Formula  Symmetry  Functional  net magnetization [μB per atom]
Hf-Ta-Re compound HfTaRe  Imma, No. 74  r2SCAN meta-GGA  0.00
Li-Pd-In compound LiPd<sub>2</sub>In<sub>4</sub>  P4/mmm, No. 123  r2SCAN meta-GGA  0.00